Calculated properties

At the DFT (r2SCAN) level, Hf3Rh6TiY2 (I4mm) shows a formation energy of -0.91 eV/atom. According to vdW-DF-cx, C5NbTa3 (Cm) (remark: doubtful: it includes the strain energy of another functional's geometry) has a formation energy of -0.19 eV/atom. According to DFT (r2SCAN), Ag6InMg5 (Immm) has a formation energy of -0.19 eV/atom. According to SCAN+rVV10, AcCsTe2 (P6_3/mmc) has a formation energy of -1.68 eV/atom. According to WC, AlCa2NaSe4 (I-42m) (remark: doubtful: it includes the strain energy of another functional's geometry) has a formation energy of -1.37 eV/atom. According to DFT-PBEsol, AuHf3 (P4/mmm) has a formation energy of -0.32 eV/atom. According to DFT (LDA), FeO3Ti (R-3c) (remark: not the ground state; doubtful: it includes the strain energy of another functional's geometry) has a formation energy of -2.19 eV/atom. Experimentally, FeO3Ti (ilmenite, R-3) has a formation enthalpy of -1236.6 kJ/mol (298.15 K). At the PET-OMat-S (machine-learned potential) level, WNi7 (P-6m2) shows a formation energy of -0.02 eV/atom. According to PET-OMat-S (machine-learned potential), L21 AlCo2Nb has a formation energy of -0.42 eV/atom. According to DFT (r2SCAN), Cd7S5SeTe (R3m) has a formation energy of -0.73 eV/atom. At the hybrid DFT (HSE06) level, Al4MoNb3 (P-1) (remark: doubtful: it includes the strain energy of another functional's geometry) shows a formation energy of -0.22 eV/atom. According to DFT (r2SCAN), Cr3Ni (Pm-3n) has a formation energy of 0.31 eV/atom. At the DFT-PBEsol level, CoHf8 (I4/mmm) shows a formation energy of 0.06 eV/atom. At the MACE-MPA-0 (machine-learned potential) level, La2LuO6Y (Pm) shows a formation energy of -3.63 eV/atom. At the rev-vdW-DF2 level, Pt2S8VZr (P3m1) shows a formation energy of -0.88 eV/atom. According to AM05, NTiW (P4/nmm) (remark: doubtful: it includes the strain energy of another functional's geometry) has a formation energy of -1.20 eV/atom. According to MS-PBEl, Fe3PtNi2 (P3m1) (remark: doubtful: it includes the strain energy of another functional's geometry) has a formation energy of 0.05 eV/atom. At the hybrid DFT (HSE06) level, Cs8SeSTe2 (P2/m) shows a formation energy of -1.13 eV/atom. At the PET-OMat-S (machine-learned potential) level, Ru2Mo2Si3Ge (P4mm) shows a formation energy of -0.27 eV/atom. At the SevenNet-l3i5 (machine-learned potential) level, Co4NiRu (C2/m) shows a formation energy of 0.31 eV/atom. At the DFT (r2SCAN) level, HfRh12Y2Zr (I4/mmm) shows a formation energy of -0.65 eV/atom. According to hybrid DFT (HSE06), In3AlP3As (Amm2) (remark: doubtful: it includes the strain energy of another functional's geometry) has a formation energy of -0.40 eV/atom. According to DFT-PBEsol, CaScAgTe3 (Cmcm) has a formation energy of -1.04 eV/atom. At the DFT-PBEsol level, CdSe2Sn3Te2 (R3m) shows a formation energy of -0.36 eV/atom.